First-principles data

## orthorhombic HfO2 [Pca21], (Ti_Hf–Zr_Hf) defect complex, charge -1, spin 1/2, about C1 symmetry, nucleus: Hf with 7 O at 2.05 to 2.26 Å, 3.54 Å from the atom with the most spin
DD-PBE0 on HSE06 geometries results
remark: the electron may be partly the host's own
integrated spin magnetization in the atom's Voronoi volume: 0.000 electrons